## Ba1 P2 Zr1 (R-3m, No. 166)
r2SCAN results
frequency of the lowest Γ-point optical mode (negative values denote imaginary frequencies): 95.91 cm^-1

## FrK4Br5 (Immm), +1.2% uniaxial strain along [010]
PBEsol results
ΔE vs. the undeformed cell: 0.494 meV atom⁻¹
uniaxial stress (+ tensile, − compressive): 0.341 GPa

## Al1 In1 Te3 (Cmc21, No. 36)
BEEF-vdW results
mean atomic volume: 36 Å3/atom

## Au1 O1 Se1 Y1 (Cmme, No. 67)
PBEsol results
frequency of the lowest Γ-point optical mode (negative values denote imaginary frequencies): 32.34 cm^-1

## Ba1 N3 V1 (Cmcm, No. 63), at a pressure of 16 GPa
BLYP results
mean atomic volume: 15 Å3/atom

## Ba4 Lu1 O10 Y3 (Cm, No. 8), (010)-plane biaxial strain: -2%
PBEsol results
calculated band gap Eg: 2.6 eV

## LaY3O4F4 (I4mm)
HSE06 results
remark: doubtful: it includes the strain energy of another functional's geometry
formation energy referenced to the P4/nmm phases of YOF and LaOF: 18.86 meV atom⁻¹

## Ba1 Ga2 H2 (P-3m1, No. 164)
HSE06 results
calculated band gap Eg: 0.0 eV

## Hg1 Sn2 Te5 Zn2 (Imm2, No. 44)
HISS results
remark: doubtful: it relaxed to a cell whose proportions differ from the given one's by over 8%
calculated band gap Eg: 0.0 eV

## As2 Cd2 Ge2 P1 Sb1 (C2, No. 5)
PBEsol results
heat of formation: 0.0 eV atom⁻¹

## CsRbTe (P4/nmm), +3% biaxial strain in the (001) plane, other dimensions held
r2SCAN results
calculated smallest direct gap: 2.175 eV

## B1 N1 (P-6m2, No. 187)
AFQMC results
energy of cohesion: 6.768 eV atom⁻¹
experiment: B1 N1 (phase not stated): cohesive energy 314.6 kcal/mol

## Al2 Cu1 Ni1 Ru1 (I4mm, No. 107)
r2SCAN results
mean atomic volume: 12 Å3/atom

## Ca1 Hf1 Ir1 (P4/nmm, No. 129)
PBEsol results
B0: 75 GPa

## HfGeO4 (Cmmm), +1% biaxial strain in the (001) plane
DD-r2SCANH results
calculated band gap Eg: 4.2 eV

## Hf1 I8 Th1 (I-4m2, No. 119)
PBEsol results
εs: 14